- monoclinic Ca4Ni4Ga [C2/m, No. 12]: PBEsol E_f -0.2 eV per atom